- CrCuBaTe3 in Cmcm: DFT-r2SCAN (remark: the magnetic order is undecided) net magnetic moment μ 0.5 μ_B/atom
- Ta5Ni2Ge3 in P1: DFT-r2SCAN net magnetic moment μ 0.0 μ_B/atom
- IrTi in P4/mmm: DFT-r2SCAN net magnetic moment μ 0.0 μ_B/atom
- cobalt monoxide in Cmc21: r²SCAN+U net magnetic moment μ 0.0 μ_B/atom
- W2Na3Br9 in Cm: r²SCAN+rVV10 net magnetic moment μ 0.0 μ_B/atom
- ZnAg2Lu in Fm-3m: DFT-r2SCAN net magnetic moment μ 0.0 μ_B/atom
- AuEr3 in Pnma: DFT-r2SCAN (remark: 4f moments left out) net magnetic moment μ 0.0 μ_B/atom
- RbNi3BiS2 in R-3m: r²SCAN+rVV10 (remark: the magnetic order is undecided) net magnetic moment μ 0.2 μ_B/atom
- CaAg3Ge2 in Imma: DFT-r2SCAN net magnetic moment μ 0.0 μ_B/atom
- Bi2AgSe3Cl in P21/m: r²SCAN+rVV10 net magnetic moment μ 0.0 μ_B/atom
- potassium hexachlorohafnate(IV) in R-3: DFT-r2SCAN net magnetic moment μ 0.0 μ_B/atom
- NbTaSr2O6 in P4/mcc: DFT-r2SCAN (remark: the magnetic order is undecided) net magnetic moment μ 0.0 μ_B/atom
- PtNiLa2Ge6 in P4mm: DFT-r2SCAN net magnetic moment μ 0.0 μ_B/atom
- Mn2NiCl6 in P-31m: DFT-PBE net magnetic moment μ 0.2 μ_B/atom
- Co2TaTi2Si3 in Cmcm: DFT-PBE net magnetic moment μ 0.0 μ_B/atom
- Cs3NiO6 in C2/c: r²SCAN+U net magnetic moment μ 0.0 μ_B/atom
- Pb4LiCs3 in R3m: DFT-PBE net magnetic moment μ 0.0 μ_B/atom
- K2NaAlF6 in Fm-3m: PBE0 net magnetic moment μ 0.0 μ_B/atom
- Sn2(BF4)F3 in Ccc2: r²SCAN+rVV10 net magnetic moment μ 0.0 μ_B/atom
- Os5Y2B2 in R-3m: DFT-PBE net magnetic moment μ 0.0 μ_B/atom
- ZrGa4 in Cmmm: DFT-PBE net magnetic moment μ 0.0 μ_B/atom
- Mg(HCO2)2 in I-42d: DFT-PBE net magnetic moment μ 0.0 μ_B/atom
- In3ZnZr5 in P63/mcm: DFT-r2SCAN net magnetic moment μ 0.0 μ_B/atom
- Ba2BN2H3 in I4mm: DFT-r2SCAN net magnetic moment μ 0.0 μ_B/atom
- zinc hexathiohypodiphosphate in C2/m: DFT-PBEsol net magnetic moment μ 0.0 μ_B/atom
- caesium hydride in P63/mmc: r²SCAN+rVV10 net magnetic moment μ 0.0 μ_B/atom
- RuSb in P63/mmc: DFT-r2SCAN net magnetic moment μ 0.0 μ_B/atom
- TlMn2SbTe in P3m1: DFT-r2SCAN net magnetic moment μ 0.0 μ_B/atom
- Co2SbAs3 in P-1: DFT-PBE net magnetic moment μ 0.0 μ_B/atom
- Cs3Ge5H in P63/mmc: r²SCAN+rVV10 net magnetic moment μ 0.0 μ_B/atom
- La2Hf2Ta2N5 in R3m: DFT-r2SCAN net magnetic moment μ 0.0 μ_B/atom
- HgRh2O4 in Fd-3m: DFT-r2SCAN net magnetic moment μ 0.0 μ_B/atom